Simulation summary

Compound, System, Method, Remark, Result
Ti substituting for Si at the coincidence interface of C54 TiSi2(001) with N-terminated wurtzite AlN(000-1), "substituting for Si 1.1 Å from the interface plane, one antisite atom per 0.79 nm², matched at 4:9 surface cells, rotated by 0.1°, AlN strained by 2.5% and 1.9%, with a the shortest axis and c the longest", DFT-r2SCAN, "not checked against measurements; an idealized interface, with no sites tried inside the AlN; the antisite atom relaxes over 1 Å off that site", "segregation energy E_seg (zero: solute substituting in bulk TiSi₂, negative: bound) -1.18 eV"
"TiSi₂ (Strukturbericht C54), (113) twin boundary, Mn on Ti site", "one solute per 0.72 nm² of boundary, lattice parameters ordered a < b < c", DFT-PBEsol, not checked against measurements, "minimum segregation energy over all sites, relative to a substitutional site in bulk TiSi₂ (negative if bound) -1.02 eV"
substitution of Si by Co at the coherent interface formed by C54 TiSi₂(001) and the O-terminated (0001) surface of α-quartz SiO₂, "substituting for Si 0.4 Å from the interface plane, towards the SiO2, one solute atom per 0.59 nm², matched at 1:1 surface cells, rotated by 0.1°, SiO2 strained by -2.9% and -3.4%, with a the shortest axis and c the longest", DFT-r2SCAN, "not checked against measurements; an idealized interface, with no sites tried inside the SiO2", "segregation energy E_seg (zero: solute substituting in bulk TiSi₂, negative: bound) -1.43 eV"
substitutional Ru on a Si site at the C54 TiSi₂(001)/bilayer graphene coincidence interface, "substituting for Si 2.0 Å from the interface plane, one solute atom per 0.59 nm², matched at 1:4 surface cells, rotated by 0.1°, graphene strained by -2.8% and -3.4%, with a the shortest axis and c the longest", r2SCAN+rVV10, "not checked against measurements; an idealized interface, with no sites tried inside the graphene", "segregation energy E_seg (zero: solute substituting in bulk TiSi₂, negative: bound) -2.60 eV"
Co substituting for Ti at the coincidence interface of C54 TiSi2(001) with Ti-terminated TiN(111), "one solute atom per 1.38 nm², matched at 7:19 surface cells, rotated by 4.2°, TiN strained by -3.1% and -3.6%, with a the shortest axis and c the longest", RPBE, "not checked against measurements; an idealized interface, with no sites tried inside the TiN; the host has moments that may be an artifact; the interface was relaxed in a higher electronic state", "minimum segregation energy over all sites, relative to a substitutional site in bulk TiSi₂ (negative if bound) -1.61 eV"